Calculated properties

rev-vdW-DF2 run on elementary step SiF(CH3)2* + * → SiFCH3* + CH3* on Ir(111) (remark: this method missed its lab check) finished: activation barrier relative to the adsorbed reactant = 0.28 eV
RPBE//rev-vdW-DF2 run on the reaction Ru(tmm)(CO)3* → Ru(CH2C(CH)CH2)(CO)3* + H* on Ru(0001) precovered with 3.8 NH per nm², 1.59 nm² cell, tmm: trimethylenemethane (remark: an adsorbed state may be short-lived) finished: activation barrier relative to the adsorbed reactant = 0.50 eV
optB88-vdW//rev-vdW-DF2 run on Al(C2H5)F2(ads) → Al(C2H5)F(ads) + F(ads) on Al-terminated RuAl(100) (remark: the same calculation in rev-vdW-DF2 missed its lab check) finished: activation barrier relative to the adsorbed reactant = 1.03 eV, E_TS relative to the gas-phase reactant = -1.55 eV
r2SCAN+rVV10//rev-vdW-DF2 run on the reaction Rh(C2H4)(CO)2* → Rh(CO)2* + C2H4* on Al/Rh-terminated RhAl(110) (remark: the same calculation in rev-vdW-DF2 missed its lab check) finished: activation barrier relative to the adsorbed reactant = 0.67 eV